Simulation summary

With r2SCAN+rVV10, we obtain for a Cr atom occupying a Ta lattice site in Ta2O5 (Cmmm) (substitution level 1/8) a ΔE_sub of 5.02 eV.

With LDA, we obtain for Rh substituting for Zr in cubic BaZrO3 (Pm-3m) (1 in 7) (remark: doubtful: it includes the strain energy of another functional's geometry) a ΔE_sub of 8.42 eV.

Calculations on a B atom occupying a P lattice site in TaP (I41md) (substitution level 1/18) with HSE06 (remark: doubtful: it includes the strain energy of another functional's geometry) yield a ΔE_sub of 2.42 eV.

With MACE-MPA-0 (machine-learned potential), we obtain for a Cl atom occupying a N lattice site in Mn6CN2 (P-31m) (substitution level 1/6) a ΔE_sub of 3.50 eV.

With LDA, we obtain for a Se atom occupying a Sb lattice site in InGa4As4Sb (Imm2) (substitution level 1/5) (remark: doubtful: it includes the strain energy of another functional's geometry) a ΔE_sub of -0.53 eV.

Calculations on a Pt atom occupying a Pd lattice site (site 1 of 4) in Ca2Pd9Bi (P4/mmm) (substitution level 1/18) with PBEsol yield a ΔE_sub of 0.25 eV.

Calculations on a Mg atom occupying a Zn lattice site (next to 6 Cu and 8 Zn) in Cu4Zn3 (I4/mmm) (substitution level 1/15) with HSE06 (remark: doubtful: it includes the strain energy of another functional's geometry) yield a ΔE_sub of 0.00 eV.

Calculations on an Al atom occupying a Si lattice site (3-fold site) in Hf3Ni2Si4 (C2/m) (substitution level 1/12) with r2SCAN+rVV10 yield a ΔE_sub of 0.60 eV.